K₃Ag₈F₆ [#147], nonmagnetic calculation by r²SCAN -> formation energy -1.41 eV per atom
C14 MgCo₂ by r²SCAN -> formation energy 0.02 eV per atom
CaSiO₂(OH)₂ [#43] by r2SCAN+rVV10 -> formation energy -2.48 eV per atom
NaInF4 [P2/c] by r²SCAN -> formation energy -2.89 eV per atom